Calculated properties

- bare monoclinic HfO2(-111), reaction Hf* + SiCl4(g) → [1 Si in Hf's place]* + HfCl4(g) at a top Hf atom (originally bonded to 6 O), 1.31 nm² cell: HSE06-D3(BJ)//r²SCAN+rVV10 (remark: not checked against measurements) ΔE_conv 1.22 eV
- bare α-Al2O3(0001), reaction Al* + TiF4(g) → [1 Ti in Al's place, with 1 F adsorbed]* + AlF3(g) at a top Al atom (originally bonded to 3 O), 1.37 nm² cell: RPBE//r²SCAN+rVV10 (remark: not checked against measurements) ΔE_conv -0.52 eV